First-principles data

When an yttrium interstitial defect in Si (silicon) (charge +1, spin 1, about C3v symmetry, nucleus: Si with 4 Si at 2.35 to 2.36 Å, 5.97 Å from the atom with the most spin, mean of 6 alike) is calculated with PBEsol on HSE06 geometries (remark: the ground state is unsure), the integrated spin magnetization in the atom's Voronoi volume is 0.009 electrons.

When a vacancy on the nitrogen sublattice in beta-silicon nitride (charge +2, spin 1/2, on the N site with 3 Si at a mean 1.73 Å, about Cs symmetry, nucleus: Si with 4 N at 1.72 to 1.76 Å, 2.96 Å from the atom with the most spin, mean of 4 alike) is calculated with r2SCAN on HSE06 geometries (remark: this charge is never the stable one), the integrated spin magnetization in the atom's Voronoi volume is 0.002 electrons.

We ran PBEsol on HSE06 geometries on fluorine substituting for oxygen in ferroelectric orthorhombic hafnia (charge 0, spin 1/2, on the O site with 3 Hf at a mean 2.10 Å, about C1 symmetry, nucleus: Hf with 7 O at 2.03 to 2.27 Å, 5.77 Å from the atom with the most spin) (remark: this charge is never the stable one; the electron may be partly the host's own) and found that its integrated spin magnetization in the atom's Voronoi volume is 0.004 electrons.

When Si on C's site next to a vacancy of C in 4H-SiC [P63mc] (4H polytype, charge -1, spin 1/2, on the quasi-cubic site of C and the quasi-cubic site of C, about C1 symmetry, nucleus: Si with 3 C at 1.90 to 1.96 Å, 2.89 Å from the atom with the most spin) is calculated with DD-PBE0 on HSE06 geometries, the integrated spin magnetization in the atom's Voronoi volume is 0.185 electrons.

When a defect pair of boron substituting for silicon and a copper interstitial defect in quartz (silicon dioxide) [P3$_{2}$21] (charge +1, spin 1/2, about C1 symmetry, nucleus: Si with 4 O at 1.58 to 1.65 Å, 2.78 Å from the atom with the most spin) is calculated with PBEsol on HSE06 geometries, the integrated spin magnetization in the atom's Voronoi volume is 0.001 electrons.